formula, space group, case, functional, result
Cu2Au2In3Sn, Pmm2, -, r2SCAN meta-GGA, mean atomic volume 19.6 Å³/atom
MgHg7S4Se4, P3m1, -1.2% biaxial strain in the (11-20) plane, PET-OMat-S (machine-learned potential), mean atomic volume 28.1 Å³/atom
H4K2O10S2Sn, "P-1, No. 2", -, DFT (PBEsol), computed E_g^dir 3.559 eV
CoPt12Li3 intermetallic, "P4/mmm, No. 123", -, SOGGA, density of states within about 0.4 eV of the Fermi energy 0.779 states/eV per atom; spin polarisation near the Fermi level -18.96 %; maximum local spin moment 1.968 μ_B
foordite Nb2O6Sn, -, uniaxial strain ε = -3.6% along [100], DFT (PBEsol), computed E_g^dir 1.720 eV
TaHfW2 intermetallic, "Fm-3m, No. 225", at the lattice parameters of TaNbW2, r2SCAN meta-GGA, elastic stiffness constant C44 83.04 GPa; VRH Poisson's ratio 0.357; aggregate compressional wave velocity V_P 4.488 km/s; polycrystalline shear wave velocity 2.116 km/s; Debye temperature derived from elastic moduli 276.6 K
In3Sb2As, I-4m2, -, r2SCAN meta-GGA, "calculated density 5.573 g/cm3; mean nearest-neighbor separation 2.756 Å; unit-cell edge length a 4.538 Å; lattice parameter c 19.18 Å; ⟨d_NN⟩ (Sb site, 4-fold coordination) 2.817 Å"
Ti4Ag3AuGa8, I4/mmm, -, MACE-MPA-0 (machine-learned potential), elastic stiffness constant C44 59.39 GPa; VRH Poisson's ratio 0.295; aggregate compressional wave velocity V_P 4.630 km/s; polycrystalline shear wave velocity 2.498 km/s; Debye temperature derived from elastic moduli 328.4 K